Computed values

[HSE06] Ca2Ni3O8 (C2/m), (100) face, outermost layer Ca, subsurface 4 O, from the bulk band edges: electron affinity = 1.42 eV
[r2SCAN+rVV10] RbYTe2 (P63/mmc), (10-10) face, outermost layer Rb (out of RbTe2), subsurface 2 Te (out of RbTe2) and 2 Y, from the bulk band edges: electron affinity = 2.58 eV
[r2SCAN+U] NiP4O11 (P21/c), (10-1) face, outermost layer half a layer of O, subsurface half a layer of O, PO, P, PO, half a layer of O, 2 O, half a layer of O, 2 O, O, P, Ni, Ni, P, O, 2 O, 2 O, 2 O, 2 O, PO, P, PO, PO, P, PO, 2 O, 2 O, 2 O and 2 O, from the bulk band edges: ionization energy = 9.24 eV
[r2SCAN with HSE06 band edges] Bi6MgO8(SO4)2 (C2), magnesium-on-bismuth antisite defect (MgBi), 4c lattice site at (0.02, 0, 0.69) in reduced coordinates (remark: further charges may be stable): transition level above valence band (0/-1) = 1.16 eV, transition level below conduction band (0/-1) = 3.14 eV
[r2SCAN+rVV10] SrGe2I6 (C2/m): formation energy = -0.83 eV/atom
[r2SCAN with HSE06 band edges] SrSiN2 (P21/c), strontium-site lanthanum (LaSr) (remark: further charges may be stable): unpaired electrons (charge +1) = 0.00, unpaired electrons (charge 0) = 1
[r2SCAN] pyrochlore Y2Ir2O7, S as a dilute alloying solute (remark: it replaces Ir; with a chemical potential of -0.79 eV for the replaced atom): heat of solution from its element = 1.38 eV
[r2SCAN+rVV10] Hf0.619Pt0.381Se2 (P-3m1), random alloy: volume = 24.2 Å³/atom
[r2SCAN+U] CoTiWO6 (P-31c), (2-1-14) face, outermost layer half a layer of O, subsurface O, half a layer of O and CoTiW: surface energy = 0.77 J/m2
[r2SCAN+rVV10] CaRuB (P4/nmm): calculated layer band gap = 0.00 eV
[r2SCAN] SrCu2(BO3)2 (I4/mcm), (001) face, outermost layer half a layer of Sr, subsurface Cu2B2O6: empty surface states below conduction bottom = 0.18 eV, tensile surface stress averaged over directions = -0.6 N/m
[r2SCAN] Magnéli phase W10O29, (100) face, outermost layer WO2, subsurface O and WO and, on the other side, outermost layer O, subsurface O and O: mean surface energy = 1.28 J/m², mean tensile surface stress averaged over directions = 0.9 N/m
[HSE06] Ba3TiS5 (I4/mcm), barium vacancy (VBa), site multiplicity 8, Wyckoff letter h, frac. coords 0.16 0.66 0: transition level above valence band (+2/0) = 0.72 eV, transition level below conduction band (+2/0) = 1.49 eV, transition level above valence band (0/-2) = 0.89 eV, transition level below conduction band (0/-2) = 1.32 eV
[HSE06] chalcopyrite CuGaS2, copper-site magnesium (MgCu) (remark: further charges may be stable): transition level above valence band (+1/0) = 2.12 eV, transition level below conduction band (+1/0) = 0.03 eV
[r2SCAN] AgScSnS4 (Imma), (110) face, outermost layer half a layer of Ag, subsurface 2 S, from the bulk band edges: ionization energy = 5.82 eV
[r2SCAN+rVV10 with HSE06 band edges] I-Cu2WS4, copper vacancy (VCu), at the allowed chemical potentials that minimize its formation energy: formation energy with Fermi level in mid gap = 0.65 eV
[r2SCAN+U] NiGeO3 (R-3), (10-14) surface, ending in O over 2 O: moment within spheres of topmost atoms (Ni) = 1.66 μB
[r2SCAN] LaNi2Si (R-3m), (10-14) surface, ending in Ni over LaSi: tensile surface stress averaged over directions = 1.6 N/m
[r2SCAN+rVV10 with HSE06 band edges] CuHgSeBr (Pmma): p type limit above valence band = 0.32 eV, n type limit below conduction band = 0.89 eV
[r2SCAN] SrGeF6 (R-3), (01-12) face, outermost layer F, subsurface 2 F: filled surface states above valence top = 0.30 eV, tensile surface stress averaged over directions = 0.2 N/m
[r2SCAN with HSE06 band edges] YF3 (P63/m), fluorine-site sulfur (SF), at the allowed chemical potentials that minimize its formation energy (remark: further charges may be stable): formation energy with Fermi level at valence band top (charge +3) = -7.47 eV, formation energy with Fermi level at valence band top (charge +2) = -4.81 eV, formation energy with Fermi level at valence band top (charge +1) = -1.58 eV, formation energy with Fermi level at valence band top (charge 0) = 2.52 eV, formation energy with Fermi level at valence band top (charge -1) = 7.73 eV
[HSE06] Mg2VN3 (Cmc21), nitrogen-site carbon (C_N), crystallographic site 4a located at 0, 0.36, 0.13: transition level above valence band (+3/+2) = 0.80 eV, transition level below conduction band (+3/+2) = 2.26 eV, transition level above valence band (0/-1) = 1.31 eV, transition level below conduction band (0/-1) = 1.75 eV
[r2SCAN+U] V0.75Ir0.25O2 (Pmma), chemically disordered alloy (remark: The cell didn't keep the structure that is given, since the atoms of one kind of site moved 0.10 Å together, so its values are those of a distorted form): mean lengths of the given structures bonds (V–O) = 1.94 Å, mean lengths of the given structures bonds (Ir–O) = 1.97 Å
[r2SCAN] monoclinic HfO2, carbon–titanium defect pair (CO–TiHf) (remark: C_O–Ti_Hf(+6) may not be converged; the host may rearrange around C_O(+6); C_O(+6) may not be converged): binding energy (positive if they attract) (C_O(+6) + Ti_Hf(0) → C_O–Ti_Hf(+6)) = 0.78 eV